- amorphous In-Ga-Zn oxide (In:Ga:Zn = 5:1:6), O atom (bonded to 1 In and 3 Zn; 3.24 Å from the defect) at an O vacancy holding two H (charge 0; as two H on metals; the missing O was bonded to 1 In and 2 Zn; nearest metals Zn at 1.9 Å, In at 2.1 Å, Zn at 2.1 Å, Zn at 2.8 Å and Zn at 3.0 Å): HSE06 on r2SCAN geometries (remark: such values missed their lab check; a learned potential made the glass; includes a lasting rearrangement of the glass; the sign means little, as η is near 1) C_Q(¹⁷O) -1.51 MHz
- amorphous indium gallium oxide with an atomic In:Ga ratio of 3:1, O atom (bonded to 3 In and 1 Ga at 1.86 to 2.39 Å), quenched structure 7, no defects: r²SCAN (remark: such values missed their lab check; a learned potential made the glass) C_Q(¹⁷O) -4.02 MHz, EFG asymmetry parameter η 0.39